Computed values

Q: What does r2SCAN+U with independent particles and r2SCAN+U's gap, at long wavelengths give for K2Cu3Ge5O14 (space group P-1, #2)?
A: The long-wavelength birefringence in the independent-particle approximation is 0.121 and the static refractive index in the independent-particle approximation is 1.85.

Q: What does r2SCAN+U with independent particles and r2SCAN+U's gap, at long wavelengths give for silver iron molybdenum oxide (AgFe2Mo3O12) (space group P-1, #2)?
A: The long-wavelength birefringence in the independent-particle approximation is 0.157 and the static refractive index in the independent-particle approximation is 2.29.

Q: What does r2SCAN+U with independent particles and r2SCAN+U's gap, at long wavelengths give for Sr3Cr2O7 (space group I4/mmm)?
A: The long-wavelength birefringence in the independent-particle approximation is 0.464 and the static refractive index in the independent-particle approximation is 2.67.

Task: estimate the r2SCAN with independent particles and HSE06's gap, at long wavelengths result for Sr2AlSbO6 (space group Fm-3m, #225).
Answer: long-wavelength birefringence in the independent-particle approximation 0.000 and static refractive index in the independent-particle approximation 1.86